Calculated properties

Calculations on gaseous SiOBr (name: bromooxosilicon) with G0W0@ωB97X-D3(BJ)//ωB97X-D3(BJ) (remark: not checked against measurements) yield an E_B of occupied level 7 (numbered from the HOMO, degenerate levels grouped) of 13.0 eV, an E_B of occupied level 8 (numbered from the HOMO, degenerate levels grouped) of 13.8 eV, an E_B of occupied level 9 (numbered from the HOMO, degenerate levels grouped) of 15.9 eV, an E_B of occupied level 10 (numbered from the HOMO, degenerate levels grouped) of 16.6 eV, an E_B of occupied level 11 (numbered from the HOMO, degenerate levels grouped) of 25.3 eV and an E_B of occupied level 12 (numbered from the HOMO, degenerate levels grouped) of 28.8 eV. With G0W0@ωB97X-D3(BJ)//ωB97X-D3(BJ), we obtain for gaseous Cr(CO)4(PMe3) (name: tetracarbonyl(trimethylphosphine)chromium) (remark: not checked against measurements) an E_B of occupied level 25 (numbered from the HOMO, degenerate levels grouped) of 33.4 eV and an E_B of occupied level 26 (numbered from the HOMO, degenerate levels grouped) of 34.0 eV. Calculations on an In atom (bonded to 6 O; to 5 O without the defect; 3.09 Å from the defect) at interstitial H (charge -1; as a hydroxyl; nearest metals Zn at 2.3 Å, In at 2.6 Å, Ga at 2.8 Å, In at 2.9 Å and Zn at 3.0 Å) in amorphous indium gallium zinc oxide with an atomic ratio of In:Ga:Zn = 5:1:3 with r2SCAN (remark: not checked against measurements; a learned potential made the glass; it may ionize in a larger cell; metals trap two of the electrons, and in HSE06 such forms are almost never as stable as charge +1; without the cell's charged background, about 0.2 eV higher per unit of positive charge; with the core hole its sign may differ) yield an In 1s BE shift (initial state only) vs. mean In BE of the defect-free film of -0.34 eV and an initial-state In 1s core-level binding energy shift relative to the same atom in the defect-free structure of -0.01 eV. With LAK on r2SCAN geometries, we obtain for an O atom (bonded to 2 Ga and 1 Zn; 2.67 Å from the defect) at an O vacancy (charge 0; the missing O was bonded to 2 Ga and 1 Zn; nearest metals Ga at 1.6 Å, Ga at 1.6 Å, Zn at 2.3 Å, Ga at 2.9 Å and Ga at 3.2 Å) in amorphous Ga-Zn-O with Ga:Zn = 5:1 (remark: such values missed their lab check; a learned potential made the glass) a ¹⁷O quadrupolar coupling constant C_Q of 5.28 MHz. Calculations on SiN(C(CH3)(NCH3))(CH3) adsorbed on Ni/Si-terminated NiSi(010) (axes b < a < c) with rev-vdW-DF2 yield a smallest bond length between N of the adsorbate and Si of the surface of 1.88 Å, a smallest bond length between Si of the adsorbate and Ni of the surface of 2.20 Å, a shortest Si(adsorbate)–Si(surface) bond length of 2.35 Å, a longest intra-adsorbate C-N bond length of 1.47 Å, a carbon–carbon bond length in the adsorbate of 1.50 Å and a nitrogen–silicon bond length in the adsorbate of 1.83 Å. Calculations on an O-site vacancy complexed with Zr incorporated on the Hf sublattice in ferroelectric orthorhombic HfO2 (charge +1, spin 1/2, on the O site with 3 Hf at a mean 2.10 Å, about C1 symmetry, nucleus: O with 3 Hf at 2.05 to 2.14 Å, 3.2 Å from the atom with the most spin) with HSE06 (remark: the electron may be partly the host's own) yield an oxygen-17 hyperfine interaction tensor eigenvalue closest to zero of -8.43 MHz, an intermediate-magnitude principal value of the ¹⁷O hyperfine tensor of -8.58 MHz, a largest-magnitude principal value of the ¹⁷O hyperfine tensor of -20.0 MHz and a core spin-polarisation contribution to A_iso(¹⁷O) of 2.84 MHz. Calculations on a S adatom on Al(111) with RPBE (remark: the same calculation in r2SCAN+rVV10 missed its lab check on barriers) yield an activation energy for adatom hopping along the easiest direction of 0.461 eV. Calculations on V_O with added N near the a-SiO2/a-InGaZnO4 interface (a-InGaZnO4 side of interface 1, d = 0.8 Å) with TASK (remark: one site in one model; shallow levels aren't counted; includes a wider rearrangement of the stack; a more oxidized form may be more stable) yield a stable charge state q at E_F = E_V (amorphous InGaZnO4) of 5 e. Calculations on Fe incorporated on the Ga sublattice in beta-Ga2O3 [C2/m] (Ga octahedral site, q=+1, 2 unpaired spins, no phonon scattering by free carriers, 1E20 cm-3) with PBEsol (partly with r2SCAN force constants) + T-matrix and Boltzmann transport (remark: the same calculation in r2SCAN missed its lab check on dopants that give free carriers; the defect's scattering is probably a little low; leaves out scattering by the defect's spin or reorientation; the change in the bonds probably reaches beyond the atoms calculated; sensitive to a small gap between the defect's levels) yield a mean defect scattering rate of 1.5 THz phonons of 0.58 ns⁻¹, a mean defect scattering rate of 2 THz phonons of 2.7 ns⁻¹, a mean defect scattering rate of 3 THz phonons of 8.7 ns⁻¹, a mean defect scattering rate of 4 THz phonons of 33 ns⁻¹ and a mean defect scattering rate of 6 THz phonons of 50 ns⁻¹. With r2SCAN on r2SCAN+rVV10 geometries, we obtain for a C atom (in CH3; bonded to 3 H, and to Si of the surface) of reacted GaMe3 (split into C2H6BrGa (with Br from the slab, with no bond to the surface) and CH3 (on Si)) on Si(100)-(2×1):Br with Br–Si–Si–Br dimers (adsorbate coverage of 0.85 per nm²) (remark: other products may be lower) a Bader atomic charge q(C) in the electronic ground state of -0.86 e, a C Bader charge (core-hole state, incl. hole charge) of -1.44 e and an adsorbate Bader electron gain in the core-hole state (overstates charge transfer) of 0.33. With HSE06 on r2SCAN geometries, we obtain for the Ti interstitial defect in hydrogenated amorphous silicon nitride with excess Si (SiN:H, 13 at.% H) (most stable site in each amorphous cell, cell-averaged) (remark: not checked against measurements; the glass is a bond-switching model; the guest binds to a flaw of the glass in some cells; inside a band) a (+3/+2) triple donor level above the valence band of -0.24 eV. Calculations on the reaction O-H* + NbF5 → O-NbF4* + HF (first ligand exchange) on hydroxylated α-Al2O3(0001) surface bearing 15.3 bridging OH per nm² (calculated in a cell of 1.37 square nanometers) with RPBE//r2SCAN+rVV10 (remark: not checked against measurements; includes a rearrangement of the surface; other bonds change too) yield an initial-state adsorption energy ΔE_ads (negative if energetically favourable) of -0.43 eV.